Simulation summary

DFT (PBEsol) gives Pd substituting for Co (site 1 of 5) in FeCo4 (space group P-6m2) (4.17% Pd) a unit-cell parameter a of 2.470 Å, a lattice constant c of 20.15 Å, an average distance from the impurity site to the 12 nearest atoms of 2.506 Å and a lattice volume change on a per-atom basis of 2.757 %.